Calculated properties

We ran DFT (LDA) on triclinic Ga3Al3AsP5 in P1, No. 1 (1 GPa) and found that its computed direct band gap is 1.506 eV.